First-principles data

AgZnAlTe3 [P1] by HSE06 hybrid DFT => calculated band gap Eg 1.49 eV
HfZr7C4N [R3m] by DFT (PBEsol) => calculated band gap Eg 0.00 eV